Computed values

Ba2HfWO6 (space group Fm-3m) was studied in DFT-r2SCAN, where its magnetic moment per atom equals 0.00 Bohr magnetons per atom.

Be1 K1 P1 (space group P6$_3$/mmc) was studied in DFT-PBE, where its volume per atom equals 21.0 Å³/atom.

Within DFT-PBE, Mn2 Ni1 Pd7 (space group Cmmm) is found to have a computed band gap E$_g$ of 0.00 eV.

Within r²SCAN+U, Co1 Cu1 F7 Rb1 (space group Pm) is found to have a ΔH$_f$ of -2.18 eV atom⁻¹.

Ag$_3$SbS$_3$ (silver orthothioantimonite) (space group R3) was studied in DFT-r2SCAN, where its magnetic moment per atom equals 0.00 Bohr magnetons per atom.

Within r²SCAN+U, Co2 O4 Tc1 (space group Imm2) is found to have a ΔH$_f$ of -1.49 eV atom⁻¹.

Within r²SCAN+U, Ca2 Fe1 Hg2 O5 (space group R-3m) is found to have a maximum atomic magnetic moment μ$_{max}$ of 3.70 Bohr magnetons, a μ$_{0M}$ of 0.00 T and a min(E$_{non}$-FM) − E$_{FM}$ of -102 meV per magnetic atom.

Within DFT-r2SCAN, CaZn2Sn2 (space group I4/mmm) is found to have a magnetic moment per atom of 0.00 Bohr magnetons per atom.

Within DFT-r2SCAN, Cs2Na2TiTe4 (space group P42/mcm) is found to have a magnetic moment per atom of 0.00 Bohr magnetons per atom.

B2 Ni2 O6 Zn1 (space group Pnnm) was studied in DFT-HSE06, where its band gap narrowing due to parallel spin alignment (HSE06) equals 0.78 eV and its HSE06 band gap in the ferromagnetic state equals 4.32 eV.

Fr2HfI6 (space group Fm-3m) was studied in r²SCAN+rVV10, where its theoretical density equals 5.82 g cm⁻³ and its decomposition energy ΔE$_d$ (compound minus competing phases) equals -75 meV atom⁻¹.

Within spin-polarised G₀W₀@r²SCAN (with PBE+U's spin-orbit coupling added), Cr1 O3 V1 (space group R3c) (start: r²SCAN) is found to have a QP gap E$_g$ (G0W0/r2SCAN, with spin-orbit interaction) of 1.48 eV, a conduction band edge spin splitting (r2SCAN+G0W0 with SOC) of 0.00 eV and an energy of the lowest unoccupied d level above the conduction band minimum (G0W0 on r2SCAN, with SOC) of 0.00 eV.

LuHf2Ir3Sn3 (space group I-4m2) was studied in DFT-r2SCAN, where its volume per atom equals 21.7 Å³/atom.

Be3 Cl2 F4 (space group C2/c) was studied in DFT-r2SCAN, where its magnetic moment per atom equals 0.00 Bohr magnetons per atom.

Within DFT-r2SCAN, Ni3VS4 (space group C2/m) is found to have a maximum atomic magnetic moment μ$_{max}$ of 2.05 Bohr magnetons, a μ$_{0M}$ of 0.10 T and an absolute value of the spin polarization at E$_F$ of 68 %.

Li2 Ni1 Si3 (space group R-3m) was studied in DFT-r2SCAN, where its computed band gap E$_g$ equals 0.00 eV.

O9 Pa2 Ra4 (space group P6$_3$/m) (no spin) was studied in DFT-r2SCAN, where its computed minimum direct band gap equals 3.34 eV.

Within r²SCAN+D4, Cl1 F1 N2 S3 (space group P2$_1$) is found to have a magnetic moment per atom of 0.00 Bohr magnetons per atom.

Co3 Ge2 Zn1 (space group P6/mmm) was studied in DFT-r2SCAN, where its ΔH$_f$ equals -0.03 eV atom⁻¹.

Within HSE06+D3, VOF$_3$ (vanadium trifluoride oxide) (space group P4$_2$nm) is found to have a computed band gap E$_g$ of 5.62 eV.

Within HSE06+D3, Bi2 Pb1 Se4 (space group R-3m) is found to have a ΔH$_f$ of -0.47 eV atom⁻¹.

Within r²SCAN+rVV10, Cd$_2$B$_2$O$_5$ (cadmium pyroborate) (space group P-1) is found to have a magnetic moment per atom of 0.00 Bohr magnetons per atom.

Within DFT-r2SCAN, Be1 Cr1 N4 Sr2 (space group I-4) is found to have a ΔH$_f$ of -0.89 eV atom⁻¹.

IrPb2 (space group I4/mcm) was studied in DFT-r2SCAN, where its ΔH$_f$ equals 0.14 eV atom⁻¹.

Ba2FeUO6 (space group I4/mmm) was studied in r²SCAN+U, where its magnetic moment per atom equals 0.00 Bohr magnetons per atom.

Within DD-r²SCANH with spin-orbit coupling, Au1 Cl2 Li1 (space group R-3m) is found to have a computed band gap E$_g$ of 5.01 eV.

Within DFT-r2SCAN, Co1 O1 S1 Sr1 (space group P6$_3$mc) is found to have a ΔH$_f$ of -1.82 eV atom⁻¹.

Br4 Fr3 Ra2 Sb1 (space group R-3m) was studied in r²SCAN+rVV10, where its volume per atom equals 48.1 Å³/atom.

Fe1 Mn1 O2 (space group I4$_1$/a) was studied in r²SCAN+U, where its magnetic moment per atom equals 0.00 Bohr magnetons per atom.

Within r²SCAN+rVV10, Br1 F1 Fe1 (space group Cm) is found to have a maximum atomic magnetic moment μ$_{max}$ of 3.31 Bohr magnetons, a μ$_{0M}$ of 0.82 T and a min(E$_{non}$-FM) − E$_{FM}$ of 1 meV per magnetic atom.

Ac1 B1 C2 N2 (space group P-1) was studied in DFT-PBEsol, where its magnetic moment per atom equals 0.00 Bohr magnetons per atom.

Within DFT-r2SCAN, P1 Pt5 Yb1 (space group P4/mmm) is found to have a ΔH$_f$ of -0.80 eV atom⁻¹.